[r²SCAN on HSE06 geometries] alpha-quartz germanium(IV) oxide, Hf at the Ge position (Hf_Ge), charge +1, spin 1/2, about C1 symmetry, nucleus: Ge with 4 O at 1.73 to 1.76 Å, 3.59 Å from the atom with the most spin: CQ(⁷³Ge) = -16.3 MHz, Voronoi spin population of the atom = -0.001 electrons